{"compound": "Ta₂ZnO₆", "space_group": "Imm2", "system": "(100) face, 2 O termination above ZnTa₂O₂, from the bulk band edges", "method": "r2SCAN", "conduction band minimum below the vacuum level [eV]": 3.9}
{"compound": "monoclinic W₂GdKO₈", "system": "(112̄) face, 2 O termination above O, from the bulk band edges", "method": "HSE06", "conduction band minimum below the vacuum level [eV]": 3.6}
{"compound": "CaMgOS", "space_group": "Pca21", "system": "(120) surface, ending in CaS over MgO, from the bulk band edges", "method": "HSE06", "conduction band minimum below the vacuum level [eV]": 1.6}
{"compound": "ZnMg₂Sb₂", "space_group": "P3m1", "system": "(011̄1) face, Sb termination above Zn, from the bulk band edges", "method": "r2SCAN", "conduction band minimum below the vacuum level [eV]": 5.0}